Computed values

Crystal & System & Method & Remark & Result \\
\hline
SiI4 adsorption complex on OH-covered amorphous SiO2, with 4.1 OH groups/nm² & associative (non-dissociative) adsorption at 0.69 nm⁻² & r²SCAN+rVV10 & one small patch, and a learned potential made the glass; the surface is metastable, as it has a lower form & net Bader charge on the adsorbate 0.10 e; vacuum level shift on adsorption -0.06 eV \\
CH on Rh(111) with 15.9 preadsorbed Zn atoms per nm² & slab area 1.01 × 10⁻¹⁴ cm² per cell & rev-vdW-DF2 & - & net Bader charge on the adsorbate -0.80 e; work function change on adsorption 0.02 eV; highest harmonic wavenumber of the adsorbate 3042 cm-1 \\
Ti(OiPr)4 adsorbed on Ru(0001), with a quarter layer of O in hcp hollows (2×2) & associative (non-dissociative) adsorption at 0.57 nm⁻² & r²SCAN+rVV10 & - & net Bader charge on the adsorbate 0.15 e; work function change on adsorption -1.06 eV \\
MoO(HCl)(NH2) on Mo/N-terminated β-Mo2N(001) & - & rev-vdW-DF2 & some starts fell apart, so it may be short-lived & net Bader charge on the adsorbate -0.56 e; work function change on adsorption (one adsorbate per 1.08 nm²) -0.60 eV; highest harmonic wavenumber of the adsorbate 3383 cm-1 \\
OH on ethylbenzene-modified Mo(110) (1.7 ethylbenzene molecules nm⁻²) & 1.75 nm² cell, PhEt: ethylbenzene & rev-vdW-DF2 & the search may have missed a lower arrangement of the layer & net Bader charge on the adsorbate -0.66 e; work function change on adsorption -0.12 eV; highest harmonic wavenumber of the adsorbate 3575 cm-1 \\
SiCl4 adsorbed on bare ZrN(100) & coverage 0.73 per nm², intact & r²SCAN+rVV10 & partly dissociated, with a bond stretched by over 18%; at best metastable, as a reacted form is lower in r2SCAN+rVV10 & net Bader charge on the adsorbate -1.54 e; work function change on adsorption 1.57 eV \\
CH2NH2 adsorbed on Si/Ti-terminated C54-TiSi2(131) (axes a < b < c) & - & rev-vdW-DF2 & - & net Bader charge on the adsorbate -0.59 e; work function change on adsorption (one adsorbate per 1.11 nm²) -0.69 eV; highest harmonic wavenumber of the adsorbate 3400 cm-1 \\
benzene adsorbed on bare NiAl(110) & associative (non-dissociative) adsorption at 1.08 nm⁻² & r²SCAN+rVV10 & - & net Bader charge on the adsorbate -0.01 e; work function change on adsorption -0.41 eV \\
NH2 on Co/Si-terminated CoSi2(110) & - & rev-vdW-DF2 & - & net Bader charge on the adsorbate -0.76 e; work function change on adsorption (one adsorbate per 1.21 nm²) -0.47 eV; highest harmonic wavenumber of the adsorbate 3392 cm-1 \\
CNH on the (110) surface of tungsten & - & rev-vdW-DF2 & - & net Bader charge on the adsorbate -1.32 e; work function change on adsorption (one adsorbate per 1.14 nm²) -0.34 eV; highest harmonic wavenumber of the adsorbate 3273 cm-1 \\
acetone adsorbed on bare monoclinic HfO2(-111) & associative (non-dissociative) adsorption at 0.76 nm⁻² & r²SCAN+rVV10 & a bond of the surface opens & net Bader charge on the adsorbate -0.11 e; vacuum level shift on adsorption -0.22 eV \\
Mo(NtBu)2(NMe2)2 adsorbed on Si(100)-(2×1), with one OH and one H on each dimer, and every OH on the same side of the row & associative (non-dissociative) adsorption at 0.42 nm⁻² & r²SCAN+rVV10 & at best metastable, as a reacted form is lower in r2SCAN+rVV10 & net Bader charge on the adsorbate 0.10 e; vacuum level shift on adsorption -0.38 eV \\
AlMe2Cl adsorbed on a free monolayer of h-BN & associative (non-dissociative) adsorption at 0.74 nm⁻² & r²SCAN+rVV10 & - & net Bader charge on the adsorbate 0.01 e; vacuum level shift on adsorption 0.66 eV \\
SiF on Ni/Si-terminated NiSi(111) & - & rev-vdW-DF2 & - & net Bader charge on the adsorbate -0.03 e; work function change on adsorption (one adsorbate per 1.16 nm²) 0.23 eV; highest harmonic wavenumber of the adsorbate 799 cm-1 \\
SiN(CH3)2 adsorbed on Ni-terminated δ-Ni2Si(100) (axes b < a < c) & - & rev-vdW-DF2 & - & net Bader charge on the adsorbate 0.49 e; work function change on adsorption (one adsorbate per 1.05 nm²) -0.55 eV; highest harmonic wavenumber of the adsorbate 3011 cm-1 \\
EtOH adsorbed on TiN(111), with a full layer of O in the places of the next N, and H on one O in three & coverage 1.08 per nm², intact & r²SCAN+rVV10 & an idealized termination & net Bader charge on the adsorbate 0.03 e; work function change on adsorption 0.02 eV \\
CHC(CF3)O adsorbed on Cu(111) & - & rev-vdW-DF2 & - & net Bader charge on the adsorbate -0.84 e; work function change on adsorption (one adsorbate per 0.9 nm²) 0.64 eV; highest harmonic wavenumber of the adsorbate 2962 cm-1 \\
RhH(PF3) on MnP-type RhSi(011), Si-terminated, in the b < a < c axis setting & - & rev-vdW-DF2 & - & net Bader charge on the adsorbate -0.56 e; work function change on adsorption (one adsorbate per 1.58 nm²) 0.31 eV; highest harmonic wavenumber of the adsorbate 1933 cm-1 \\
freestanding MoS2 monolayer with adsorbed SiH2 & associative (non-dissociative) adsorption at 0.72 nm⁻² & r²SCAN+rVV10 & - & net Bader charge on the adsorbate 0.25 e; vacuum level shift on adsorption 0.12 eV \\
ClF3 adsorbed at the a-Si3N4 surface with 4.3 nm⁻² NH2 and 4.3 nm⁻² NH & associative (non-dissociative) adsorption at 0.86 nm⁻² & r²SCAN+rVV10 & one small patch, and a learned potential made the glass; the surface is metastable, as it has a lower form; at best metastable, as a reacted form is lower in r2SCAN+rVV10 & net Bader charge on the adsorbate -0.50 e; vacuum level shift on adsorption 0.96 eV \\
atomic O adsorbed on Ir(111) precovered with 1.9 (MeCp) per nm² & slab area 1.61 × 10⁻¹⁴ cm² per cell & rev-vdW-DF2 & - & net Bader charge on the adsorbate -0.83 e; work function change on adsorption 0.06 eV; highest harmonic wavenumber of the adsorbate 481 cm-1 \\
atomic H adsorbed on amorphous Al2O3 with 7.2 F per nm² & surface concentration 0.90E14 cm-2 & r²SCAN+rVV10 & one small patch, and a learned potential made the glass; the surface is metastable, as it has a lower form & net Bader charge on the adsorbate 0.66 e; vacuum level shift on adsorption -0.34 eV; magnitude of the adsorbate's Hirshfeld spin moment 0.01 μB \\